Simulation summary

Calculations on NbTaTl6S4Se4 (Cmm2) with WC (remark: doubtful: it includes the strain energy of another functional's geometry) yield an energy of mixing ΔE_mix (reference states: Tl3NbS2Se2 and Tl3TaS2Se2, both in space group Fmm2) of -0.152 meV/atom.